r2SCAN+SOC run on Ga₂AlN₃ in C2/m, monoclinic (remark: doubtful: it includes the strain energy of another functional's geometry) finished: heat of formation = -0.58 eV per atom
PBEsol run on TiBrCl in P4/nmm (remark: doubtful: it includes the strain energy of another functional's geometry) finished: heat of formation = -1.07 eV per atom
PET-OMAD-S (machine-learned potential) run on Sn₂C₃Si₃ in R3m, rhombohedral finished: heat of formation = 0.37 eV per atom
PBEsol run on Fe₂Co₃Ni₃ in Pmmm, orthorhombic finished: heat of formation = -0.04 eV per atom
PBE run on Cu₂GaAlO₄ in P-6m2, hexagonal finished: heat of formation = -1.69 eV per atom
SCAN run on Ta₆WGe₇ in C2/m, monoclinic (remark: doubtful: it includes the strain energy of another functional's geometry) finished: heat of formation = 0.03 eV per atom
PBE+U run on Rb₃CrGe₂O₇ in P6₃/mmc, hexagonal finished: heat of formation = -2.07 eV per atom
TPSS run on TiMoAl₂ in Pmmm, orthorhombic finished: heat of formation = -0.31 eV per atom
r2SCAN+D3(BJ) run on Ga4TeSe2S in P3m1 finished: heat of formation = -0.62 eV per atom
PBE+U run on MnCu₂V₂O₈ in P-1, triclinic finished: heat of formation = -1.84 eV per atom
PBEsol run on InSbTe₂ in I4/mcm, tetragonal finished: heat of formation = 0.00 eV per atom
PBE run on HgZnIn₄O₈ in F-43m, cubic finished: heat of formation = -1.34 eV per atom
PET-OMat-S (machine-learned potential) run on ScIn3Al2N6 in Cm finished: heat of formation = -0.68 eV per atom
RPBE run on Ga₂AlSb₃ in P3m1, trigonal, ordered P3m1 structure with 17% unlike-atom pairs (remark: doubtful: it includes the strain energy of another functional's geometry) finished: heat of formation = -0.18 eV per atom
PBEsol run on beta-germanium(IV) nitride in P6₃/m, hexagonal, initialized in the P63 phase finished: heat of formation = -0.14 eV per atom [experiment: Ge3N4 (phase not stated): formation enthalpy -0.0967 eV/atom (298 K)]
PBE run on Ag₅CuIn₂ in Pmm2, orthorhombic finished: heat of formation = -0.01 eV per atom
PBEsol run on InScGaAlS₆ in R3, rhombohedral finished: heat of formation = -1.02 eV per atom
optB88-vdW run on MnFeCo₂ in Cmm2, orthorhombic (remark: doubtful: it includes the strain energy of another functional's geometry) finished: heat of formation = 0.08 eV per atom
PET-OMAD-S+D3(BJ) (machine-learned potential) run on HgAl₂S₄ in P-42m, tetragonal finished: heat of formation = -0.90 eV per atom
PBEsol run on BaCuSnSe₄ in I4mm, tetragonal finished: heat of formation = -0.51 eV per atom
PBE run on Al7P4As3 in R3m, R3m order with 14% unlike pairs finished: heat of formation = -0.56 eV per atom
PBE run on ZnFeO₂ in Pmmm, orthorhombic finished: heat of formation = -1.04 eV per atom
PET-MAD-S 1.6 (machine-learned potential) run on Ti₃NbSi₈ in Cm, monoclinic finished: heat of formation = -0.53 eV per atom
PBE run on AgPt₇ in Fm-3m, cubic (remark: doubtful: it includes the strain energy of another functional's geometry) finished: heat of formation = 0.02 eV per atom